{"compound": "InGaZnO4 in the amorphous phase", "system": "O atom (neighbours Ga at 1.83 Å (which has 4 O), Zn at 2.07 Å (4 O), In at 2.18 Å (5 O); H at 2.06 Å; 2.06 Å from the defect) at interstitial H (charge 0; as H on metal; nearest metals Zn at 2.0 Å, Ga at 2.5 Å, Zn at 2.6 Å, Ga at 2.8 Å and Ga at 3.2 Å)", "method": "r²SCAN", "remark": "a learned potential made the glass; the structure isn't a minimum in HSE06; this form is never the stable one in HSE06", "net s spin on the atom (in its PAW sphere) [electrons]": 0.011, "net p spin on the atom (in its PAW sphere) [electrons]": 0.122}